Computed values

HSE06+D3(BJ) predicts that F at an N vacancy near the interface of hexagonal BN with monolayer MoS2 (1.8 Å into the h-BN from interface 1) (remark: one site in one model; a metastable level; includes a wider rearrangement of the stack; its depth differs with its charge; this method missed its lab check) has a defect level (+1/0) above the valence band edge of monolayer MoS2 of 0.73 eV.